- TaNbP2 (P-6m2): RPBE DOS within ~0.2 eV of EF 0.183 states/eV per atom, average vF 3.326 10⁵ m/s
- Zr6FeTe2 (P-62m): PBEsol V/N 20 Å3/atom